Computed values

According to HISS, O_i point defect near the interface of a-Al2O3 on a-InGaZnO4 (5.0 Å inside a-Al2O3 from interface 2, coordinated by 1 O (q = +2) or 3 Al (q = -2)) (remark: one site in one model; a metastable level in HSE06; not converged with the cell's size; its depth differs with its charge; the same calculation in HSE06 missed its lab check) has a +2/+1 trap level above the valence band edge of amorphous InGaZnO4 of 1.38 eV, a 0/-1 trap level above the valence band edge of amorphous InGaZnO4 of 3.08 eV and a -1/-2 trap level above the valence band edge of amorphous InGaZnO4 of 2.30 eV.

According to HISS, V_O with 2 N substituted for 2 adjacent O near the amorphous SiO2/amorphous InGaZnO4 interface (model 2) (0.5 Å deep in a-InGaZnO4, measured from interface 2) (remark: one site in one model; involves a charge at which two N have bonded as N2 or its anion; a nearby site is lower; a lower state of another sort isn't counted; the defect moves or rebonds away from this site; includes a wider rearrangement of the stack; an unsure charge correction; the same calculation in HSE06 missed its lab check) has a +3/0 trap level above the valence band edge of amorphous InGaZnO4 of 2.55 eV.